{"formula": "orthorhombic Sr₂NiPtAl₄", "sg": "Amm2, No. 38", "xc": "DFT (r2SCAN)", "reflection dip wavelength λ_dip [nm]": 460, "reflectivity at the dip [%]": 40}
{"formula": "tetragonal Rh₂TiAl", "sg": "I4/mmm, No. 139", "xc": "DFT (r2SCAN)", "reflection dip wavelength λ_dip [nm]": 640, "reflectivity at the dip [%]": 47}
{"formula": "Sc2Rh2Ga", "sg": "Immm", "xc": "DFT (r2SCAN)", "reflection dip wavelength λ_dip [nm]": 530, "reflectivity at the dip [%]": 43}
{"formula": "rhombohedral Li₂Pd₃P", "sg": "R3̄m, No. 166", "xc": "DFT (r2SCAN)", "reflection dip wavelength λ_dip [nm]": 660, "reflectivity at the dip [%]": 40}
{"formula": "cubic ZrRuPtZn", "sg": "F4̄3m, No. 216", "xc": "DFT (r2SCAN)", "reflection dip wavelength λ_dip [nm]": 520, "reflectivity at the dip [%]": 43}
{"formula": "orthorhombic Ir₂GeSi", "sg": "Pmn2₁, No. 31", "xc": "DFT (r2SCAN)", "reflection dip wavelength λ_dip [nm]": 670, "reflectivity at the dip [%]": 34}
{"formula": "cubic SrCaMgAg", "sg": "F4̄3m, No. 216", "xc": "DFT (r2SCAN)", "reflection dip wavelength λ_dip [nm]": 510, "reflectivity at the dip [%]": 46}
{"formula": "orthorhombic La₄IrSn₃", "sg": "Pmm2, No. 25", "xc": "DFT (r2SCAN)", "reflection dip wavelength λ_dip [nm]": 520, "reflectivity at the dip [%]": 43}
{"formula": "Y6Rh5Ir", "sg": "Cmmm", "xc": "DFT (r2SCAN)", "reflection dip wavelength λ_dip [nm]": 480, "reflectivity at the dip [%]": 31}
{"formula": "triclinic C₂₄H₂₄Cl₆Sb", "sg": "P1̄, No. 2", "xc": "r2SCAN+rVV10", "reflection dip wavelength λ_dip [nm]": 560, "reflectivity at the dip [%]": 7}
{"formula": "rhombohedral SrLaSeS", "sg": "R3m, No. 160", "xc": "r2SCAN+rVV10", "reflection dip wavelength λ_dip [nm]": 460, "reflectivity at the dip [%]": 8}
{"formula": "orthorhombic SrCuSi₂", "sg": "Pnma, No. 62", "xc": "DFT (r2SCAN)", "reflection dip wavelength λ_dip [nm]": 440, "reflectivity at the dip [%]": 41}
{"formula": "rhombohedral LaYBi₂", "sg": "R3̄m, No. 166", "xc": "r2SCAN+rVV10", "reflection dip wavelength λ_dip [nm]": 670, "reflectivity at the dip [%]": 39}
{"formula": "rhombohedral Rh₃Pd₂", "sg": "R3̄m, No. 166", "xc": "DFT (r2SCAN)", "reflection dip wavelength λ_dip [nm]": 430, "reflectivity at the dip [%]": 74}
{"formula": "tetragonal Rh₂InGa", "sg": "P4/mmm, No. 123", "xc": "DFT (r2SCAN)", "reflection dip wavelength λ_dip [nm]": 570, "reflectivity at the dip [%]": 45}
{"formula": "tetragonal Cr₃Si₄", "sg": "I4/mmm, No. 139", "xc": "DFT (r2SCAN)", "reflection dip wavelength λ_dip [nm]": 550, "reflectivity at the dip [%]": 43}
{"formula": "La3SiN", "sg": "Pnma", "xc": "r2SCAN+rVV10", "reflection dip wavelength λ_dip [nm]": 420, "reflectivity at the dip [%]": 40}
{"formula": "Sc2MgZrC", "sg": "P4/mmm", "xc": "DFT (r2SCAN)", "reflection dip wavelength λ_dip [nm]": 410, "reflectivity at the dip [%]": 43}
{"formula": "cubic RuSn", "sg": "Pm3̄m, No. 221", "xc": "DFT (r2SCAN)", "reflection dip wavelength λ_dip [nm]": 470, "reflectivity at the dip [%]": 43}
{"formula": "tetragonal ThV₂Si₂C", "sg": "P4/mmm, No. 123", "xc": "DFT (r2SCAN)", "reflection dip wavelength λ_dip [nm]": 550, "reflectivity at the dip [%]": 44}
{"formula": "tetragonal ScPd₂Al", "sg": "P4/mmm, No. 123", "xc": "DFT (r2SCAN)", "reflection dip wavelength λ_dip [nm]": 390, "reflectivity at the dip [%]": 33}
{"formula": "monoclinic Cu₇Al₃", "sg": "C2/m, No. 12", "xc": "DFT (r2SCAN)", "reflection dip wavelength λ_dip [nm]": 600, "reflectivity at the dip [%]": 52}
{"formula": "cubic TiFeRhSn", "sg": "F4̄3m, No. 216", "xc": "DFT (r2SCAN)", "reflection dip wavelength λ_dip [nm]": 610, "reflectivity at the dip [%]": 45}
{"formula": "orthorhombic TaVB", "sg": "Pnma, No. 62", "xc": "DFT (r2SCAN)", "reflection dip wavelength λ_dip [nm]": 410, "reflectivity at the dip [%]": 46}
{"formula": "orthorhombic Sr₃Rh₂Sn₇", "sg": "Cmmm, No. 65", "xc": "DFT (r2SCAN)", "reflection dip wavelength λ_dip [nm]": 500, "reflectivity at the dip [%]": 44}
{"formula": "Ti5Mn4Au", "sg": "P4/mmm", "xc": "DFT (r2SCAN)", "reflection dip wavelength λ_dip [nm]": 460, "reflectivity at the dip [%]": 50}
{"formula": "Sc3Pd3Ge2Si", "sg": "P-62m", "xc": "DFT (r2SCAN)", "reflection dip wavelength λ_dip [nm]": 480, "reflectivity at the dip [%]": 39}
{"formula": "hexagonal Hf₃Rh₂Sn₃", "sg": "P6̄2m, No. 189", "xc": "DFT (r2SCAN)", "reflection dip wavelength λ_dip [nm]": 510, "reflectivity at the dip [%]": 49}
{"formula": "monoclinic La₃IrPt", "sg": "C2/m, No. 12", "xc": "DFT (r2SCAN)", "reflection dip wavelength λ_dip [nm]": 510, "reflectivity at the dip [%]": 36}
{"formula": "monoclinic CoNi₂As₄", "sg": "C2/m, No. 12", "xc": "DFT (r2SCAN)", "reflection dip wavelength λ_dip [nm]": 450, "reflectivity at the dip [%]": 52}
{"formula": "monoclinic Tl₄N₂Br₅", "sg": "C2/m, No. 12", "xc": "r2SCAN+rVV10", "reflection dip wavelength λ_dip [nm]": 530, "reflectivity at the dip [%]": 11}
{"formula": "Li2AgAl", "sg": "F-43m", "xc": "DFT (r2SCAN)", "reflection dip wavelength λ_dip [nm]": 400, "reflectivity at the dip [%]": 8}